| Crystal | Space group | Case | Functional | Remark | Result |
|---|---|---|---|---|---|
| VMn2Al5 | I4/mmm | (100) surface, 7.6 Å film | r²SCAN | doubtful | work function φ 4.5 eV |
| TlAsTe$_{2}$ | R3m, #160 | (11-20) surface, 8.3 Å thin film | HSE06 | - | surface formation energy 0.1 J m-2 |
| Zr8Si | I4/mmm | (001) surface, 6.3 Å film | GGA-PBEsol | - | surface formation energy 1.7 J m-2 |
| Ti4ZnAl11 | P4mm | - | rSCAN | - | electronic density of states near the Fermi level (within about 0.4 eV) 0.338 states/eV per atom |
| ZrRu2Sn | P4/mmm | neutral Sn-on-Zr antisite, 32-atom cell, from the pure elements | MACE-MPA-0 (machine-learned potential) | - | formation enthalpy 1.4 eV |
| PtRhFe$_{4}$ | F-43m, #216 | neutral oxygen interstitial defect ($\mathrm{O_{i}}$), 24-atom host supercell | HISS | - | max. atomic spin moment m$_{s}$ 3.359 μB |
| ordered In$_{0.5}$Al$_{0.5}$As$_{0.5}$Sb$_{0.5}$ | Pmn2$_{1}$, #31 | (100) surface, 15.1 Å thin film | HSE06 | - | calculated band gap E$_{g}$ 1.6 eV |
| Bi$_{2}$SSeI$_{2}$ | Pm, #6 | - | r2SCAN+D3(BJ) | - | conduction-band effective mass 0.28 m0 |
| RuTiZr$_{2}$N$_{4}$ | P2$_{1}$/m, #11 | (010) surface, 8.0 Å thin film | GGA-PBEsol | - | electronic density of states near the Fermi level (within about 0.2 eV) 0.373 states/eV per atom |
| InPt$_{4}$ | Imma, #74 | (001) surface, 20.8 Å thin film | r²SCAN | - | surface formation energy 1.7 J m-2 |
| La2AuCu | Pmn21 | - | HSE12 | - | calculated band gap E$_{g}$ 0.0 eV |
| ordered Sn$_{0.4}$Ge$_{0.6}$Se$_{0.4}$Te$_{0.6}$ | R3m, #160 | (11-20) surface, 8.3 Å thin film | HISS | - | calculated band gap E$_{g}$ 1.2 eV |
| Bi$_{3}$La | - | (100) slab, approximately 9 Å in thickness, {110}-oriented with respect to the parent tetragonal axes | GGA-PBEsol | - | calculated band gap E$_{g}$ 0.0 eV |
| RbGeO$_{6}$I | P312, #149 | neutral interstitial rubidium ($\mathrm{Rb_{i}}$), 27-atom simulation cell, with respect to the elemental phases | GGA-PBEsol | - | formation enthalpy -1.1 eV |
| CdPb$_{5}$Se$_{3}$Te$_{3}$ | P1, #1 | neutral vacancy on the lead sublattice ($\mathrm{V_{Pb}}$) (next to 1 Se and 5 Te), 24-atom simulation cell, with respect to the elemental phases | r²SCAN | - | formation enthalpy 2.3 eV |
| Ni$_{2}$PdSc | P4/mmm, #123 | neutral vacancy on the nickel sublattice ($\mathrm{V_{Ni}}$), 32-atom simulation cell, with respect to the elemental phases | GGA-PBEsol | - | formation enthalpy 1.2 eV |
| Ag$_{7}$Au$_{2}$ | P-62m, #189 | (10-10) surface, 20.6 Å thin film | GGA-PBEsol | - | surface formation energy 1.0 J m-2 |
| CoCrAs2 | Pmn21 | (100) surface, 5.2 Å film | LDA | doubtful: it includes the strain energy of another functional's geometry | surface formation energy 1.6 J m-2 |
| HgCaO$_{2}$ | R-3m, #166 | (11-20) surface, 7.1 Å thin film | HSE06 | - | calculated smallest valence-to-conduction band gap at the same k-point 4.096 eV |
| Zn$_{2}$HgSe$_{2}$Te | P3m1, #156 | iron replacing zinc ($\mathrm{Fe_{Zn}}$) (next to 4 Se), 1-in-8 replacement | SOGGA | doubtful: the moment doesn't fit the electron count, so bands are partly filled on this k-mesh | M$_{tot}$ per cell 4.111 μB; max. atomic spin moment m$_{s}$ 3.242 μB |
| GaNi$_{2}$La$_{2}$ | Cmmm, #65 | (100) surface, 7.9 Å thin film | r²SCAN | - | work function φ 2.8 eV |
| HgCd$_{5}$S$_{3}$Se$_{3}$ | P3m1, #156 | neutral antisite cadmium on the mercury sublattice ($\mathrm{Cd_{Hg}}$), 48-atom host supercell | HSE06 | - | calculated largest spacing between adjacent energy levels near the Fermi level 1.195 eV; calculated energy gap between occupied and unoccupied states 1.195 eV |
| ZnZr$_{2}$N | R-3m, #166 | (11-20) surface, 9.8 Å thin film | r²SCAN | - | mean nearest-neighbor separation 2.344 Å; slab thickness between the outermost nuclei 8.168 Å; shortest interatomic distance 2.081 Å |
| Tl2O2ClBr | Pmm2 | - | r2SCAN+D4 | - | calculated largest spacing between adjacent energy levels near the Fermi level 1.067 eV; calculated energy gap between occupied and unoccupied states 1.067 eV |